Simulation summary

Within PBEsol+DMFT, a neutral Ga vacancy (next to 6 Ga, 4 Pt and 4 Ru) in Ru2PtGa3 [P4/mmm] (24-atom cell) is found to have a maximum dynamically screened moment of a d shell in the paramagnetic state of 0.197 Bohr magnetons and a max. d-shell μ_inst of 1.474 Bohr magnetons. TiAuAl [P63/mmc] was studied in PBEsol+DMFT, where its maximum dynamically screened moment of a d shell in the paramagnetic state equals 0.445 Bohr magnetons, its max. d-shell μ_inst equals 1.711 Bohr magnetons and its m*/m_band equals 1.347. Within PBEsol+DMFT, the (100) facet of LuMn₂Ge₂ [I4/mmm] (3.8 Å thick film) is found to have a maximum dynamically screened moment of a d shell in the paramagnetic state of 3.031 Bohr magnetons and a max. d-shell μ_inst of 3.297 Bohr magnetons. Within PBEsol+DMFT, neutral interstitial Mo in Y₂SiMoO₈ [C2] (cell size N_atoms = 24) is found to have a maximum dynamically screened moment of a d shell in the paramagnetic state of 0.960 Bohr magnetons and a max. d-shell μ_inst of 1.715 Bohr magnetons. Within PBEsol+DMFT, Sn substituting for Se in 1T-VSe2 [P-3m1] (1 in 18) is found to have a maximum dynamically screened moment of a d shell in the paramagnetic state of 0.974 Bohr magnetons and a max. d-shell μ_inst of 2.043 Bohr magnetons. Ba₄NiO₆ [R3̄c] was studied in PBEsol+DMFT, where its maximum dynamically screened moment of a d shell in the paramagnetic state equals 0.047 Bohr magnetons and its max. d-shell μ_inst equals 1.198 Bohr magnetons. Co substituting for Hg in HgO [P3221] (16.7% Co) was studied in PBEsol+DMFT, where its maximum dynamically screened moment of a d shell in the paramagnetic state equals 2.867 Bohr magnetons and its max. d-shell μ_inst equals 2.894 Bohr magnetons. Ta2NbCN2 [P3m1] was studied in PBEsol+DMFT, where its maximum dynamically screened moment of a d shell in the paramagnetic state equals 0.078 Bohr magnetons and its max. d-shell μ_inst equals 1.622 Bohr magnetons. A (101̄1) surface slab of Ni₂AuIn₄ (about 7 Å thick, orientation given in the ordered crystal's axes, with bismuth in place of the outermost indium) was studied in PBEsol+DMFT, where its maximum dynamically screened moment of a d shell in the paramagnetic state equals 0.057 Bohr magnetons, its max. d-shell μ_inst equals 0.952 Bohr magnetons and its m*/m_band equals 1.132. A neutral Ni-on-Zr antisite in ZrCrNi4 [F-43m] (24-atom cell) was studied in PBEsol+DMFT (remark: not the ground state), where its maximum dynamically screened moment of a d shell in the paramagnetic state equals 4.093 Bohr magnetons and its max. d-shell μ_inst equals 4.219 Bohr magnetons. A neutral Ga-on-Cr antisite in TaCrGaC [P-6m2] (32-atom cell) was studied in PBEsol+DMFT, where its maximum dynamically screened moment of a d shell in the paramagnetic state equals 0.786 Bohr magnetons and its max. d-shell μ_inst equals 2.116 Bohr magnetons. The (001) facet of MnCo₂ [Cmcm] (3.9 Å thick film) was studied in PBEsol+DMFT, where its maximum dynamically screened moment of a d shell in the paramagnetic state equals 2.320 Bohr magnetons and its max. d-shell μ_inst equals 2.926 Bohr magnetons. Within PBEsol+DMFT, the (001) facet of InCrO₃ [Pnma] (5.2 Å thick film) (remark: not the ground state) is found to have a maximum dynamically screened moment of a d shell in the paramagnetic state of 2.881 Bohr magnetons and a max. d-shell μ_inst of 3.024 Bohr magnetons. Within PBEsol+DMFT, the (110) facet of Hf₃MnIr₂ [P4/mmm] (6.9 Å thick film) is found to have a maximum dynamically screened moment of a d shell in the paramagnetic state of 3.291 Bohr magnetons and a max. d-shell μ_inst of 3.486 Bohr magnetons. Within PBEsol+DMFT, the (11-20) surface of V2CS [R-3m] (6.1 Å film) is found to have a maximum dynamically screened moment of a d shell in the paramagnetic state of 0.662 Bohr magnetons, a max. d-shell μ_inst of 1.937 Bohr magnetons and a m*/m_band of 1.545. Within PBEsol+DMFT, the (100) facet of AlTiTaO₆ [P4₂nm] (9.2 Å thick film) is found to have a maximum dynamically screened moment of a d shell in the paramagnetic state of 0.000 Bohr magnetons and a max. d-shell μ_inst of 1.189 Bohr magnetons.